MACE-MPA-0 (machine-learned potential) run on Mn4Al3Si (P4/mmm), +2.25% biaxial strain in the (001) plane, other dimensions held (remark: doubtful: it relaxed to a cell whose proportions differ from the given one's by over 8%) finished: min. optical phonon freq. at Γ (imag. as negative) = 89.01 1/cm
r²SCAN+rVV10 run on GaSnNaF6 (P3, #143) (remark: doubtful) finished: hole conductivity effective mass (directional harmonic mean) = 3.844 m_0
rMGGAC run on FeMn2Ge (F-43m, #216) (remark: doubtful) finished: electronic density of states near the Fermi level (within about 0.2 eV) = 0.621 states/eV per atom, mean Fermi speed = 1.708 10⁵ m/s, spin polarisation in the vicinity of the Fermi level = 18.98 %, maximum site-projected spin moment = 3.640 Bohr magnetons
LDA run on InAg2Ca (Fm-3m, #225) finished: volume per atom = 19.9 Å3/atom
PET-OMAD-S (machine-learned potential) run on NbAu3SeTe3 (R3m, #160) finished: Hill shear modulus = 17.63 GPa, VRH-averaged elastic modulus E = 44.10 GPa, elastic constant C11 = 48.42 GPa, elastic constant C12 = 16.64 GPa, elastic constant C13 = 19.41 GPa, elastic constant C33 = 59.90 GPa
PBEsol run on MgRbH2F (P4/mmm, #123), uniaxially strained by +2.25% along [110], zero transverse strain finished: min. optical phonon freq. at Γ (imag. as negative) = 142.4 1/cm, mean clamped-ion dielectric constant = 3.112, mean long-wavelength refractive index = 1.764
PET-MAD-S 1.6 (machine-learned potential) run on TlCdRhF6 (P312) finished: ΔH_f = -2.09 eV per atom
r²SCAN+D3(BJ) run on PtNb2S4Se2 (P3m1, #156) finished: ΔH_f = -0.92 eV per atom
r²SCAN+rVV10 run on CdI2-type SiS2 (P-3m1, #164) finished: density = 2.796 g/cm3, average distance from each atom to its closest neighbor = 2.304 Å, lattice parameter along the a axis = 3.280 Å, cell parameter along the c axis = 5.880 Å, average distance from the Si site to its 6 nearest neighbors = 2.304 Å [experiment: SiS2 (Ibam): density = 2020 kg/m³ (298 K)]
evGW0@r²SCAN run on LiH4WNS4 (I-4, #82) finished: theoretical energy gap = 3.99 eV
MACE-MPA-0 (machine-learned potential) run on Ca2PF (Pmmn, #59), +2% equibiaxial strain in (001) (remark: without LO-TO splitting) finished: highest optical phonon frequency at Γ = 312 1/cm
r²SCAN+D3(BJ) run on SnCa2F8 (C2/m, #12), under +0.75% shear between [010] and [001] finished: mean clamped-ion dielectric constant = 2.166, mean long-wavelength refractive index = 1.472
r²SCAN run on Bi2PdSrO6 (R3, #146) (remark: doubtful: two programs disagree under PBEsol) finished: hole conductivity effective mass (directional harmonic mean) = 4.704 m_0
PBEsol run on GeC (Imm2) finished: volume per atom = 12.1 Å3/atom
SevenNet-0 (machine-learned potential) run on PdRh2Ti3 (P4/mmm, #123) finished: elastic constant C44 = 25.59 GPa, Voigt-Reuss-Hill Poisson ratio ν_VRH = 0.430, polycrystalline longitudinal elastic wave velocity v_l = 4.716 km s⁻¹, transverse wave speed c_T in a polycrystalline solid = 1.655 km s⁻¹, θ_D from the mean sound velocity = 225.1 K
r²SCAN run on Sc4Ba3O9 (R-3, #148) (remark: doubtful: the cell's symmetry or starting geometry may have kept it from a lower structure) finished: static relative permittivity = 26.1